Simulation summary

Ca<sub>4</sub>TiN<sub>4</sub> (#2) was studied in DFT-r2SCAN, where its rigidity modulus equals 48.4 GPa, its elastic modulus (E) equals 125 GPa, its Poisson's coefficient ν equals 0.29, its mass density equals 3.11 g/cm³, its B equals 95.3 GPa and its Ranganathan–Ostoja-Starzewski anisotropy index equals 0.60.

Ti6PtSb (Pm-3) was studied in DFT-r2SCAN, where its mean Bader effective charge Q<sub>B</sub> of Ti equals 0.77 e, its mean Bader effective charge Q<sub>B</sub> of Pt equals -2.84 e and its mean Bader effective charge Q<sub>B</sub> of Sb equals -1.75 e.

β-CeZnPO was studied in r²SCAN shifted to the HSE06 gap, where its calculated E<sub>onset</sub> − E<sub>g</sub> equals 0.04 eV, its E<sub>onset</sub> (direct absorption, α = 10/μm) equals 2.12 eV, its direct optical absorption coefficient α at λ = 589 nm equals 7.8 per μm and its maximum theoretical PV efficiency for a 0.5-micrometer-thick absorber (direct absorption only) equals 19.8 %.

Within DFT-r2SCAN, ScHfIrPd (#216) is found to have an average QTAIM atomic volume of Sc of 10.0 Å³, an average QTAIM atomic volume of Hf of 13.4 Å³, an average QTAIM atomic volume of Ir of 26.0 Å³ and an average QTAIM atomic volume of Pd of 20.5 Å³.

Within r²SCAN+U, PbRhPuO<sub>6</sub> (#163) is found to have an electron occupation of the 6d subshell per plutonium atom of 1.6, a band center ε_6d − E<sub>VBM</sub> of occupied Pu states of -4.64 eV, an electron occupation of the 5f subshell per plutonium atom of 4.7, a band center ε_5f − E<sub>VBM</sub> of occupied Pu states of -2.60 eV, an electron occupation of the 2p subshell per oxygen atom of 4.6 and a band center ε_2p − E<sub>VBM</sub> of occupied O states of -3.54 eV.

NbGe (P213) was studied in DFT-r2SCAN, where its interband contribution to ε<sub>2</sub> at 0.5 eV equals 58, its interband contribution to ε<sub>2</sub> at 0.75 eV equals 33, its interband contribution to ε<sub>2</sub> at 1 eV equals 28, its interband contribution to ε<sub>2</sub> at 1.25 eV equals 26, its interband contribution to ε<sub>2</sub> at 1.5 eV equals 23 and its interband contribution to ε<sub>2</sub> at 2 eV equals 22.

Within r²SCAN+rVV10, C<sub>8</sub>H<sub>14</sub>N<sub>4</sub>O<sub>6</sub>P<sub>2</sub> (#2) is found to have an effective mass of electrons at an angle of 14° to the crystallographic a axis of 1.6 m0 and an effective mass of electrons (15° from the normal to the a–c plane) of 3.5 m0.

Within DFT-r2SCAN, SrZnIn (#187) is found to have an interband contribution to ε<sub>2</sub> at 3 eV of 9.1 and an interband contribution to ε<sub>2</sub> at 5 eV of 4.1.